First-principles data

the gas-phase dissociation BH2(tBu) → BH2 + tBu was studied in ωB97M-V//ωB97X-D3(BJ) (remark: not checked against measurements), where its D_0 equals 4.12 eV.
the GaF3···HCOOH precursor complex on the gas-phase protolysis pathway to Ga(HCOO)F2 + HF (calculated as a singlet) was studied in ωB97X-D3(BJ), where its length of the Ga–F bond that is cleaved in the reaction equals 1.82 angstrom, its Ga-F Mayer bond order (bond broken by the reaction) equals 0.76, its length of the H–O bond that is cleaved in the reaction equals 1.02 angstrom, its H-O Mayer bond order (bond broken by the reaction) equals 0.83, its Ga-O internuclear distance for the bond formed in going from reactants to products equals 1.97 angstrom and its Ga-O Mayer bond order (bond formed by the reaction) equals 0.54.
Within DD-PBE0, the Cl_O defect in a-In-Ga-Zn-O with a cation ratio of In:Ga:Zn = 4:2:3 (O site originally coordinated by three In at 2.10, 2.11 and 2.18 Å, Fermi level at the CBM, relative to ½Cl2 and ½O2) (remark: a learned potential made the glass; not checked against measurements; one site in one model; may include the glass's own relaxation; includes a lasting rearrangement of the glass) is found to have a formation energy in charge state -1 of 3.17 eV.
Within transition-state theory on r²SCAN+rVV10, the reaction Ru(dmbd)(CO)3 → Ru(dmbd)(CO)2* + CO (Ru(dmbd)(CO)3 = tricarbonyl(2,3-dimethylbutadiene)ruthenium) at a full inhibitor layer of acetic acid (bound by AcOH + NH2* → C2H3O2* + NH3; 4.3 per nm²) on amorphous Si3N4 with 4.3×10¹⁴ cm⁻² NH2 and 4.3×10¹⁴ cm⁻² NH (cell footprint 1.16 nm², gas pressure set to 10 Pa) (remark: not checked against measurements; a spectator ligand has slipped on or left its metal; its edge-sharing tetrahedra may be unusually reactive; one patch of a glass that a learned potential made; the slab has a lower form; with estimated vibrations) is found to have a log10 of the net turnover frequency in s⁻¹ at 150 °C, neglecting competing reactions of -24.9, a log10 of the net turnover frequency in s⁻¹ at 250 °C, neglecting competing reactions of -20.2 and a log10 of the net turnover frequency in s⁻¹ at 350 °C, neglecting competing reactions of -17.0.
the [Cu(NO3)2(H2O)2]⁻ anion in water (tetrahedral, singlet, ligand bound by 2 O; ligand, in any protonation state: nitrate) was studied in B3LYP-D4/C-PCM with no outer waters, where its maximum harmonic vibrational wavenumber equals 3807 cm-1.
the gas-phase abstraction MoH2Cp2 + OH → MoHCp2 + H2O was studied in transition-state theory with Eckart tunneling on ωB97M-V//ωB97X-D3(BJ) (remark: not checked against measurements; overstated, as the saddle lies below the reactants), where its log₁₀ of the rate coefficient in cm³ molecule⁻¹ s⁻¹ at 100 °C in the high-pressure limit equals -9.6, its log₁₀ of the rate coefficient in cm³ molecule⁻¹ s⁻¹ at 200 °C in the high-pressure limit equals -10.1, its log₁₀ of the rate coefficient in cm³ molecule⁻¹ s⁻¹ at 300 °C in the high-pressure limit equals -10.4 and its log₁₀ of the rate coefficient in cm³ molecule⁻¹ s⁻¹ at 400 °C in the high-pressure limit equals -10.7.
Within PBEsol ΔSCF on r²SCAN+rVV10 geometries, a surface Ru atom (bonded to 6 Al and 4 Ru, and to O of the adsorbate; level with the adsorbate-free surface's top heavy atom) beside intact adsorbed HCOOH on pristine RuAl(110) (adsorbate coverage of 1.00 per nm²) (remark: its lab check passed, but had no case like this; its calibration, in a metal, may not carry over; at best metastable, as a reacted form is lower) is found to have a Ru 3d5/2 BE (vs. EF, one-point calibration to experiment) of 278.69 eV.
Within r²SCAN+rVV10, polar o-ZrO2 with 6.25% of the cations replaced by Ce (zero external stress, random alloy modelled by one Zr30Ce2O64 SQS) is found to have a mean static dielectric constant at fixed strain of 26.3, a long-axis (a) static dielectric constant, strain-clamped of 22.3, a static dielectric tensor component ε22 at constant strain of 27.9 and an ε33^S (static, polar axis c) of 28.7.
Within DFT-r2SCAN, B on Si's site next to N on O's site in α-quartz SiO2 [P3221] (charge +1, C1 symmetry) is found to have a mean separation of the defect's boron atom from 2 neighbouring oxygen atoms of 1.330 angstrom, a N–O bond length at the defect of 1.344 angstrom and a total spin magnetic moment of 1 μ_B.
Within self-consistent HSE06 on r²SCAN+rVV10 geometries, the short-circuited HfN(111)/wz-AlN(0001)/HfN(111) heterostructure with each electrode terminated by its N plane (sharp-interface monodomain model, 8 cation planes, HfN (NaCl prototype, Fm-3m) strained to the film's in-plane cell) (remark: not checked against measurements; a hybrid is unreliable in the metal) is found to have an internal electric field along the film normal (positive along the polarization) of 9.6 MV/cm.
Within PBEsol (partly with r²SCAN force constants) + T-matrix and Boltzmann transport, H on O's site in monoclinic ZrO2 [P21/c] (threefold O site, charge +1, no free-carrier scattering, 1e20 defects/cm³, averaged over directions) (remark: the same calculation in r2SCAN missed its lab check on dopants that give free carriers; the defect's scattering is probably a little low; the host's anharmonic force constants fit less well than usual) is found to have a lattice thermal conductivity κL at 300 K including only the force-constant perturbation of the defect of 10.1 W m⁻¹ K⁻¹.
the Si-terminated TiSi(210) slab with CNH2 adsorbed (bulk axes b < c < a) was studied in rev-vdW-DF2, where its net Bader charge of the adsorbate equals -1.28 e, its work function change upon adsorption at one adsorbate per 0.97 nm² equals -0.58 eV and its highest adsorbate normal-mode frequency (harmonic approximation) equals 3425 cm-1.